* IrBaBr6 [R-3m]: SevenNet-0 (machine-learned potential) (remark: doubtful: it relaxed to a cell whose proportions differ from the given one's by over 8%) formation enthalpy -1.10 eV per atom
* AlGa3P3As [R3m]: r²SCAN formation enthalpy -0.55 eV per atom
* SnGe4Pb7 [P3m1]: r²SCAN formation enthalpy 0.25 eV per atom
* Nb3W2TiC3 [R3]: r²SCAN+SOC formation enthalpy -0.50 eV per atom